ωB97X-D3(BJ) gives gaseous ZrCl3(dmae)⁻ (doublet, anion of: trichloro(2-dimethylaminoethoxo)zirconium) a shortest Zr-Cl distance (center to ligand) of 2.466 Å, a longest Zr-Cl distance (center to ligand) of 2.503 Å, a Zr-O distance of 2.009 Å, a Zr-N distance of 2.514 Å, a smallest Cl-Zr-Cl angle of 96 degrees and a largest Cl-Zr-Cl angle of 120 degrees.